Simulation summary

r2SCAN meta-GGA gives gallium vanadium selenide (GaVSe₄) [Pnc2, no. 30] a Debye temperature (elastic) of 273.4 K.
r2SCAN+D3(BJ) gives VTi2Pt2S10 [P-3m1] an E_f of -1.0 eV/atom.
HSE06 hybrid DFT predicts that Co [Cmcm, no. 63] (without spin polarization) has a theoretical band gap Eg of 0.0 eV. Measurements on Co (phase not stated) find a band gap of 0 eV (a metal, no gap).
DFT (PBEsol) gives thallium tin fluoride (Tl₂SnF₆) [Fm3̄m, no. 225] a volume of 18 A^3/atom.
r2SCAN+D3(BJ) predicts that silver sulfide (Ag₂S₃) [R3̄m, no. 166] (pressure: 5 GPa) has a volume of 17 A^3/atom.
DFT (PBEsol) gives Ag4SiGeS6 [P1] (-1% uniaxial strain along [100]) an electron effective mass of 0.15 mₑ.
TPSS predicts that NbGe₂O₆ [P3̄1m, no. 162] has a volume of 11 A^3/atom.
DFT (PBEsol) gives Ti₃Ru₂NiGa₂Al [Amm2, no. 38] a volume of 14 A^3/atom.
PET-OMat-S (machine-learned potential) predicts that ordered Si₀.₁₂₅Ge₀.₈₇₅ [P4̄m2, no. 115] (pressure: 6 GPa) has a volume of 22 A^3/atom.
rVV10 gives Ta₂SC [P6₃/mmc, no. 194] a DOS near EF (about ±0.2 eV) of 0.403 states/eV per atom.
r2SCAN meta-GGA predicts that intermetallic ScIr₂Cd [Fm3̄m, no. 225] has an a-axis lattice constant of 6.431 angstrom, a D_calc of 13.53 g/cm3 and a mean nearest-neighbour distance of 2.785 angstrom.
DFT (PBEsol) gives magnesium chromium selenide (MgCr₅Se₈) [F4̄3m, no. 216] an E_f of -0.5 eV/atom.
rVV10 predicts that C₄H₂₀Cl₆Ir₂O₆ [P1̄, no. 2] (remark: doubtful) has an electron effective mass of 3.51 mₑ.
DFT (PBEsol) gives ScPt6Cd [P4/mmm] a volume of 16 A^3/atom.
HSE06 hybrid DFT predicts that intermetallic Co₇Ir [P4/mmm, no. 123] (remark: doubtful: the cell isn't fully relaxed) has a DOS near EF (about ±0.2 eV) of 0.369 states/eV per atom, a spin polarisation of the electronic states near the Fermi level of -41.84 % and a largest atomic spin magnetic moment of 2.268 Bohr magnetons.
MACE-MPA-0 (machine-learned potential) predicts that zeta-V₄C₃ has a Hill-averaged shear modulus GH of 135.5 GPa, a VRH-averaged elastic modulus E of 353.4 GPa, a second-order elastic constant C11 of 495.2 GPa, a second-order elastic constant C12 of 171.5 GPa, a second-order elastic constant C13 of 218.9 GPa and a second-order elastic constant C33 of 508.4 GPa.
optB88-vdW predicts that Al2NP [Cm] (remark: doubtful: it includes the strain energy of another functional's geometry) has an E_f of -1.0 eV/atom.
DFT-LDA predicts that barium strontium lutetium oxide (BaSr₂Lu₂O₆) [I4/mmm, no. 139] has a theoretical band gap Eg of 2.3 eV.
DFT (PBEsol) predicts that mercury gallium oxide (Hg₃Ga₂O₆) [R3̄c, no. 167] (at the lattice parameters of Sr₃Ga₂O₆) has an electron effective mass of 1.15 mₑ.
SCAN gives intermetallic ZrTa₂Fe₃ [P4/mmm, no. 123] (moments aligned ferromagnetically) a theoretical band gap Eg of 0.0 eV.
r2SCAN meta-GGA predicts that tin lead selenide (SnPb₄Se₅) [R3̄m, no. 166] (-1.2% [11̄00] uniaxial strain) has an energy difference ΔE with respect to the unstrained lattice of 0.794 meV per atom and a longitudinal stress in uniaxial tension (+) or compression (−) of -0.703 GPa.
r2SCAN meta-GGA gives Ba2AgSbO6 [I4/m] (-1.2% uniaxial strain along [001]) an energy difference ΔE with respect to the unstrained lattice of 0.512 meV per atom and a longitudinal stress in uniaxial tension (+) or compression (−) of -0.938 GPa.
WC predicts that Ni2GeO4 [Fd-3m] (at 5 GPa) has a magnetization M of 0.6 μB per atom.
HSE06 hybrid DFT gives 8H-SiC [P63mc] (-2.4% biaxial strain in the (11-20) plane, other dimensions held) an electron effective mass of 0.37 mₑ. In experiments on unstrained SiC (phase not stated), the electron mass is 0.6 m_e.